{"compound": "thermal ALD of Ir on Ir(111) from IrCl3, then HCOOH", "system": "doses: 10 Pa for 2 s then 100 Pa for 10 s, with 5 s purges", "method": "a mean-field microkinetic model on RPBE//rev-vdW-DF2 (worse than guessing on published processes)", "remark": "this model missed its lab check; unlimited, CVD-like growth from an endless supply of gas", "net number of Ir atoms deposited per unit area per cycle at 200 °C [atoms/nm²]": 0.39, "net number of Ir atoms deposited per unit area per cycle at 300 °C [atoms/nm²]": 20, "net number of Ir atoms deposited per unit area per cycle at 400 °C [atoms/nm²]": 960}
{"compound": "thermal ALD of IrSi on Si-terminated IrSi(011) (axes b < a < c) from Ir(EtCp)(cod), then SiH4, then H2", "system": "doses: 10 Pa for 2 s then 100 Pa for 10 s then 100 Pa for 10 s, with 5 s purges, cod: 1,5-cyclooctadiene", "method": "a mean-field microkinetic model on RPBE//rev-vdW-DF2 (worse than guessing on published processes)", "remark": "this model missed its lab check; growth from the precursor alone may be false; the model has no sink for the precursor's carbon, so any that stays limits growth; no growth of IrSi; that may be false, as this functional puts deposition too far uphill", "net number of Ir atoms deposited per unit area per cycle at 200 °C [atoms/nm²]": 0.00, "net number of Si atoms deposited per unit area per cycle at 200 °C [atoms/nm²]": 0.00, "net number of Ir atoms deposited per unit area per cycle at 300 °C [atoms/nm²]": 0.00, "net number of Si atoms deposited per unit area per cycle at 300 °C [atoms/nm²]": 0.00, "net number of Ir atoms deposited per unit area per cycle at 400 °C [atoms/nm²]": 0.00, "net number of Si atoms deposited per unit area per cycle at 400 °C [atoms/nm²]": 0.00}